{"formula": "monoclinic hafnia", "sg": "P2_1/c", "case": "C-H pair (C_O–H_i), O site with 3 Hf ligands, mean bond length 2.08 Å, net spin moment 1 μB when the charge is +2 and 0 μB when it is +1", "xc": "DD-r2SCAN", "remark": "it has rearranged away from the named sites; one charge is never the lowest (negative U); such values missed their lab check", "vertical transition energy for radiative electron capture, initial charge state +2 [eV]": 2.47, "E_opt (vertical), electron photoionization to the conduction band from charge +1 [eV]": 4.83}